Task: estimate the harmonic transition-state theory on rev-vdW-DF2 result for adsorbed N2H4 → adsorbed NH2NH + adsorbed H on Rh(111) bearing 2.5 Me-amd ligands per nm² (1.57 nm² cell, Me-amd: N,N'-dimethylacetamidinate) (remark: this method missed its lab check on clean surfaces' barriers).
Answer: log10 k_fwd (s⁻¹) at 200 °C 6.4, log10 k_fwd (s⁻¹) at 300 °C 7.5, log10 k_fwd (s⁻¹) at 400 °C 8.3 and lg(k_rev/s⁻¹) at 300 °C, site-normalised, unit coverages 3.6